Simulation summary

Formula & Symmetry & Theory & Remark & Formation energy [eV per atom] & measured \\
\hline
Ba2AlTe4 & P21/m & r²SCAN & - & -1.4 & - \\
Ba2Au2Sn & Immm & r2SCAN+SOC & - & -0.8 & - \\
Ba2Au & P-3m1 & PET-OMAD-S (machine-learned potential) & - & -0.4 & - \\
TaSiP & P4/nmm & r²SCAN & - & -0.7 & - \\
Ba3HfTiSnO9 & P3m1 & GGA-PBEsol & - & -3.0 & - \\
KLiZnSe2 & I-4m2 & PET-OMAD-S (machine-learned potential) & - & -1.1 & - \\
In3Ga3N5As & P3m1 & r²SCAN & - & -0.2 & - \\
Ag5Y & P4/mmm & r2SCAN+SOC & - & -0.1 & - \\
MgZn7S6Se2 & P3m1 & DFT-LDA & doubtful: it includes the strain energy of another functional's geometry & -0.9 & - \\
SrNi3Si2 & P6/mmm & vdW-DF2 & - & -0.4 & - \\
YLi4Ag & F-43m & HSE & - & 0.0 & - \\
Ba3In2As2P2 & C2 & r²SCAN & - & -1.1 & - \\
YPdZn4 & R3m & WC & - & -0.4 & - \\
Sc2GeO4 & R-3m & SOGGA11 & doubtful: it includes the strain energy of another functional's geometry & -1.8 & - \\
CaZn2Al2 & I4/mmm & DFT-LDA & doubtful: it includes the strain energy of another functional's geometry & -0.3 & - \\
SrMgPd2Zn2 & P-3m1 & GGA-PBEsol & - & -0.5 & - \\
GaAl2B2N5 & Imm2 & revTPSS & doubtful: it includes the strain energy of another functional's geometry & -0.9 & - \\
Ba4Zn2As3P & Cm & r²SCAN & - & -1.2 & - \\
hexagonal LiO & - & SevenNet-l3i5 (machine-learned potential) & - & -1.4 & formation enthalpy = -151.9 kcal/mol for Li2O2 (298 K) \\
Pb5SSe3Te & I4mm & GGA-PBEsol & - & -0.5 & - \\
MgSiP2 & Cm & PET-OMAD-S+D3(BJ) (machine-learned potential) & - & -0.3 & - \\
Sr2Ta2O7 & C2/m & MACE-MPA-0 (machine-learned potential) & - & -3.2 & - \\
LiNi4Sb & F-43m & PET-OMat-S (machine-learned potential) & - & -0.1 & - \\
Na2ThAs2 & P-3m1 & vdW-DF-cx & - & -0.8 & - \\
W2Sn2Te5Se3 & Pm & rVV10 & - & 0.0 & - \\
WMo2C3 & Cm & HSE & - & -0.2 & - \\
CaAgAsO4 & Cmcm & MS-B86bl & doubtful: it includes the strain energy of another functional's geometry & -1.5 & - \\
Ba2NCl & R-3m & GGA-PBEsol & - & -1.4 & - \\
MgScCuSn & F-43m & r2SCAN+rVV10 & - & -0.3 & - \\
AuSeO3 & P-1 & r2SCAN+D3(BJ) & - & -0.3 & - \\
CuCNTe & P63mc & PBEsol+D3 & - & 0.6 & - \\
Li2Ag2TiS4 & I-42m & r2SCAN+D3(BJ) & - & -1.1 & - \\